First-principles data

Q: What does r2SCAN+rVV10 give for TiBr4 adsorbed on a full inhibitor layer of butanethiol (bound by BuSH → C4H9S* + ½ H2; 5.6 per nm²), less one molecule per cell, on pristine (100) surface of TiN (surface cell area 1.78 nm²) (remark: the reference layer relaxed to a lower form)?
A: The closest Br···H contact, Br of the molecule to H of an inhibitor is 2.98 angstrom, the precursor Ti height relative to the top of the undisturbed layer (highest heavy atom) is 2.6 angstrom and the net Bader charge of the adsorbed molecule is -0.19 e.